Computed values

formula; space group; method; result
intermetallic LaCo4Cu; P-6m2, hexagonal; hybrid DFT (HSE06); computed band-gap energy 0.00 eV
intermetallic SrYMg2Au4; R-3m, rhombohedral; DFT (r2SCAN); "yttrium 4d occupation number per atom 2.4; occupied Y 4d band center relative to the Fermi level -2.74 eV; gold 5d occupation number per atom 9.8; occupied Au 5d band center relative to the Fermi level -4.93 eV"
Ba1 Ge1 Se4 Zn1; Ama2, orthorhombic; r2SCAN + spin-orbit coupling; "valence-band spin-splitting energy 0.00 meV; conduction-band spin splitting Δc 0.00 meV"
intermetallic SrCu2Zn; Pmmn, orthorhombic; DFT (r2SCAN); "free-carrier plasma energy without interband screening 5.65 eV; minimum unscreened plasma energy over polarizations 2.77 eV; energy of the lowest-lying plasmon 10.24 eV; plasmonic quality factor −ε1/ε2 at 633 nm 1.2; opaque-surface solar absorptance α_sol 28 %; visible light transmittance of a 10 nm film 44 %"
hafnium indium boride (Hf2InB); P6_3/mmc, hexagonal; DFT (r2SCAN); "hafnium 5d occupation number per atom 2.8; occupied Hf 5d band center relative to the Fermi level -1.87 eV; indium 5s occupation number per atom 1.2; occupied In 5s band center relative to the Fermi level -4.99 eV; indium 5p occupation number per atom 2.2; occupied In 5p band center relative to the Fermi level -2.07 eV"
Lu3Pt; Pnma; DFT (r2SCAN); "total DOS at the Fermi energy calculated with SOC 0.98 per eV per atom; cohesive energy per atom with spin-orbit coupling (SOC) 5.19 eV atom⁻¹"
Ba2HfO2S2; I4/mmm; DFT (r2SCAN); "Vzz at the S nucleus 2.88 ×10²¹ V/m²; ηQ(S) 0.00; magnitude of e²qQ/h at the S site 4.83 MHz; highest S NQR frequency 2.42 MHz"
rubidium samarium holmium selenide (Rb2SmHoSe4); P2/m, monoclinic; r2SCAN+rVV10 shifted to the HSE06 gap; "refractive index in the long-wavelength limit 2.28; optical dielectric constant 5.18; refractive index at 589 nm 2.43; birefringence Δn at long wavelengths 0.114; birefringence Δn at 589 nm 0.159; E_onset (direct absorption, α = 1/μm) 3.33 eV"
intermetallic PdPtCu; I4mm, tetragonal; DFT (r2SCAN); resistivity × MFP, worst axis 9.68 ×10⁻¹⁶ Ω m²
strontium tin telluride (SrSn4Te6); P1, triclinic; r2SCAN+rVV10; electron band mass 0.36 m₀
Cs4ScPu3S8; R-3m; r2SCAN+rVV10 shifted to the HSE06 gap; "refractive index in the long-wavelength limit 2.28; optical dielectric constant 5.19; refractive index at 589 nm 2.62; birefringence Δn at long wavelengths 0.207; birefringence Δn at 589 nm 0.512; E_onset (direct absorption, α = 1/μm) 2.01 eV"
ordered LaGa3.5Al0.5; P-4m2, tetragonal; DFT (r2SCAN); "Vzz at the La nucleus 2.98 ×10²¹ V/m²; ηQ(La) 0.18; magnitude of e²qQ/h at the La site 14.9 MHz; highest La NQR frequency 3.17 MHz; Vzz at the Al nucleus -2.02 ×10²¹ V/m²; ηQ(Al) 0.00"